Computed values

PBEsol predicts that γ-Zn3P2O8 in P21/c has a shortest Zn–neighbor distance in the first coordination shell of 1.935 angstrom and a distance from Zn to its farthest first-shell neighbor of 2.225 angstrom.